Task: estimate the DFT (r2SCAN) result for CaPt5Sb2 (Immm).
Answer: Pt–Sb nearest-neighbor distance 2.55 angstrom and Ca–Pt nearest-neighbor distance 3.30 angstrom

Task: estimate the r2SCAN+rVV10 result for Tl3CeY2S6 (C2/m).
Answer: Y–S nearest-neighbor distance 2.75 angstrom, Ce–S nearest-neighbor distance 2.84 angstrom and Tl–S nearest-neighbor distance 3.18 angstrom

Task: estimate the r2SCAN+U result for CuPd2PtO6 (Cmmm).
Answer: Pt–O nearest-neighbor distance 1.94 angstrom, Pd–O nearest-neighbor distance 1.99 angstrom and Cu–O nearest-neighbor distance 2.11 angstrom

Task: estimate the r2SCAN+U result for NiCo2SiO4 (Cm).
Answer: Si–O nearest-neighbor distance 1.62 angstrom, Ni–O nearest-neighbor distance 1.94 angstrom and Co–O nearest-neighbor distance 2.03 angstrom

Q: What does r2SCAN+rVV10 give for Na2AgSrBr5 (Cmc21)?
A: The Ag–Br nearest-neighbor distance is 2.66 angstrom, the Na–Br nearest-neighbor distance is 2.90 angstrom and the Sr–Br nearest-neighbor distance is 3.00 angstrom.

Q: What does DFT (r2SCAN) give for MnPt5Cu2 (I4/mmm)?
A: The Pt–Cu nearest-neighbor distance is 2.63 angstrom, the Mn–Pt nearest-neighbor distance is 2.76 angstrom and the smallest platinum–platinum separation d_min is 2.76 angstrom.

Task: estimate the r2SCAN+rVV10 result for C8H15ClN4O3 (P-1).
Answer: H–Cl nearest-neighbor distance 2.11 angstrom

Task: estimate the r2SCAN+U result for AgNiTc2O8 (C2/m).
Answer: Tc–O nearest-neighbor distance 1.72 angstrom, Ni–O nearest-neighbor distance 2.00 angstrom and Ag–O nearest-neighbor distance 2.29 angstrom

Q: What does DFT (r2SCAN) give for Zn3Al5 (P4/mmm)?
A: The smallest zinc–zinc separation d_min is 2.71 angstrom, the Zn–Al nearest-neighbor distance is 2.77 angstrom and the smallest aluminum–aluminum separation d_min is 2.81 angstrom.

Task: estimate the DFT (r2SCAN) result for Ca2Rh5GaSi2 (P4/mbm).
Answer: Rh–Si nearest-neighbor distance 2.37 angstrom, Rh–Ga nearest-neighbor distance 2.69 angstrom and Ca–Si nearest-neighbor distance 2.80 angstrom

Task: estimate the DFT (r2SCAN) result for ZrPt6Ga (P4/mmm).
Answer: Pt–Ga nearest-neighbor distance 2.78 angstrom, smallest platinum–platinum separation d_min 2.78 angstrom and Zr–Pt nearest-neighbor distance 2.82 angstrom

Task: estimate the r2SCAN+U result for CaCdCoF6 (P-31c).
Answer: Co–F nearest-neighbor distance 2.05 angstrom, Ca–F nearest-neighbor distance 2.25 angstrom and Cd–F nearest-neighbor distance 2.25 angstrom